Simulation summary

r2SCAN predicts that the 13 non-hydroxyl O atoms (those within 4 Å of the defect) at interstitial H (charge +1; as a hydroxyl; nearest metals In at 2.5 Å, In at 2.7 Å, In at 2.9 Å, In at 3.2 Å and In at 3.3 Å) in amorphous In-Ga oxide (In:Ga = 3:1) (remark: not checked against measurements; a learned potential made the glass; without the cell's charged background, about 0.2 eV higher per unit of positive charge) has a mean initial-state O 1s binding-energy shift (relative to the same atoms without the defect) of 0.02 eV.
ωB97M-V/C-PCM//B3LYP-D4 gives the process H2O + Si(OH)3(Si(GeH3)2(SiH3)) → Si(OH)4 + SiH(GeH3)2(SiH3) in the aqueous phase (undissociated species, c = 1 mol/L, pure H2O as implicit solvent only) (remark: checked against only a few measurements) a Gibbs energy of reaction at 25 °C of -118.8 kJ/mol.
PBEsol on r²SCAN geometries predicts that Cr on Os's site in Os in P63/mmc has a magnetic moment of Cr of 0 μB.
PBE0-D3(BJ)//ωB97X-D3(BJ) gives the vapor-phase conversion of CuCl and GeH4 into CuH and GeH3Cl by exchange of ligands (remark: not checked against measurements) a reaction enthalpy at 298 K of 51.7 kJ/mol.
r²SCAN on HSE06 geometries predicts that the oxygen–hafnium complex (O_i–Hf_La) in hexagonal lanthanum sesquioxide (charge +2, spin 1/2, about C1 symmetry, nucleus: La with 7 O at 2.32 to 2.73 Å, 2.65 Å from the atom with the most spin) (remark: the isotropic part lacks core polarization) has an isotropic ¹³⁹La hyperfine coupling a of 16.8 MHz and an axial ¹³⁹La hyperfine coupling b (A∥ = a + 2b) of 19.5 MHz.
rev-vdW-DF2//r²SCAN+rVV10 gives the reaction Sc(N2H4)* + N2H4(g) → Sc(N2H4)2* at a top Sc atom (originally bonded to 5 F) on ScF3(100) at its fivefold site (1.62 nm² cell) (remark: not checked against measurements; a state may be metastable; includes a rearrangement of the surface) a reaction energy of the ligand's uptake of -0.90 eV.
r2SCAN predicts that helium interstitial at the extrinsic Frank partial in elemental silicon in #227 (Burgers vector 1/3⟨111⟩, line along ⟨110⟩, fault plane (111), core structure: 5/7 ring, with every atom fourfold, one defect per 15.4 Å of line) (remark: this method missed its lab check) has a binding energy to the dislocation (positive if they attract, charge 0) of 0.39 eV.
PBEsol predicts that Ni solute atom in the [001]-tilt Σ5 (210) symmetric grain boundary of bcc Mo (one segregated atom for every 0.89 nm² of boundary) (remark: only its sign in r2SCAN was checked against measurements) has a Rice-Wang change in the work of separation per solute atom (negative if embrittling) (solute at its most stable site on either fracture surface) of -0.11 eV.